First-principles data

[ωB97M-V//ωB97X-D3(BJ)] unimolecular decomposition TiOCl⁻ → O⁻ + TiCl in vacuum (remark: not checked against measurements; unsure, as CCSD(T) disagrees): dissociation energy at 0 K = 6.84 eV
[ωB97M-V//ωB97X-D3(BJ)] bond cleavage in gaseous CHF₂O⁻ yielding CHF₂⁻ and a neutral O atom, parent molecule: difluoromethoxy radical (remark: not checked against measurements): dissociation energy at 0 K = 7.25 eV
[ωB97M-V//ωB97X-D3(BJ)] gas-phase cleavage of the parent ion SiF(OSiH₃)⁺ into the fragment ion Si(OSiH₃)⁺ and atomic F (remark: not checked against measurements): dissociation energy at 0 K = 3.13 eV
[ωB97M-V//ωB97X-D3(BJ)] the gas-phase dissociation Ge(NHMe)(NEtMe)⁻ → Ge(NEtMe)⁻ + NHMe (remark: not checked against measurements; a ground state's spin is unsure; the ion is at best metastable): dissociation energy at 0 K = 2.80 eV
[ωB97M-V//ωB97X-D3(BJ)] gas-phase dissociation CF3CH=CHCF3⁺ → CF3CHCH + CF3⁺, parent molecule: (E)-1,1,1,4,4,4-hexafluoro-2-butene (remark: not checked against measurements): dissociation energy at 0 K = 2.21 eV
[ωB97M-V//ωB97X-D3(BJ)] W(NH₂)₂⁻ + NH₂ dissociation channel of gas-phase W(NH₂)₃⁻ (remark: not checked against measurements): dissociation energy at 0 K = 3.67 eV
[ωB97M-V//ωB97X-D3(BJ)] gas-phase dissociation SnMe(NMe2)2⁻ → SnMe(NMe2) + NMe2⁻ (remark: not checked against measurements): dissociation energy at 0 K = 2.55 eV
[ωB97M-V//ωB97X-D3(BJ)] unimolecular decomposition TeBr(NH₂)⁻ → Br⁻ + Te(NH₂) in vacuum (remark: not checked against measurements): dissociation energy at 0 K = 0.53 eV
[ωB97M-V//ωB97X-D3(BJ)] the gas-phase dissociation MoO2Cl(OEt)⁺ → MoO2(OEt) + Cl⁺ (remark: not checked against measurements; the ion is at best metastable): dissociation energy at 0 K = 6.76 eV
[ωB97M-V//ωB97X-D3(BJ)] the gas-phase dissociation GaH(NMe2)⁺ → GaH⁺ + NMe2 (remark: not checked against measurements): dissociation energy at 0 K = 3.45 eV
[ωB97M-V//ωB97X-D3(BJ)] gas-phase dissociation Ir(allyl)(CO)3⁺ → Ir(CO)3⁺ + allyl (remark: not checked against measurements): dissociation energy at 0 K = 2.98 eV
[ωB97M-V//ωB97X-D3(BJ)] gas-phase dissociation Nb(NtBu)(OH)3⁺ → Nb(OH)3 + NtBu⁺ (rearranged) (remark: not checked against measurements; a ground state's spin is unsure): dissociation energy at 0 K = 3.18 eV